Simulation summary

r²SCAN gives tetragonal Ta4Mn intermetallic [I4/m] (remark: metallic, and in good metals electrons carry most of the heat) a bulk over shear modulus of 3.15, a longitudinal sound speed of 4.45 km/s, a transverse sound speed of 2.10 km/s, a mean sound speed of 2.36 km/s, a Debye temperature of 276 K and a minimum lattice thermal conductivity of 0.74 W/(m K). r²SCAN predicts that orthorhombic Sm2CuAs3O [Pnma] (remark: metallic, and in good metals electrons carry most of the heat) has a bulk over shear modulus of 1.98, a longitudinal sound speed of 4.56 km/s, a transverse sound speed of 2.51 km/s, a mean sound speed of 2.79 km/s, a Debye temperature of 309 K and a minimum lattice thermal conductivity of 0.73 W/(m K). r²SCAN gives tetragonal Ba2AuGa3Al4 intermetallic [P-4m2] (remark: metallic, and in good metals electrons carry most of the heat) a bulk over shear modulus of 1.98, a longitudinal sound speed of 4.12 km/s, a transverse sound speed of 2.26 km/s, a mean sound speed of 2.52 km/s, a Debye temperature of 265 K and a minimum lattice thermal conductivity of 0.60 W/(m K). r²SCAN gives orthorhombic vanadium tin carbide (V3SnC) [Cmcm] (remark: metallic, and in good metals electrons carry most of the heat) a bulk over shear modulus of 1.62, a longitudinal sound speed of 6.04 km/s, a transverse sound speed of 3.52 km/s, a mean sound speed of 3.90 km/s, a Debye temperature of 485 K and a minimum lattice thermal conductivity of 1.3 W/(m K).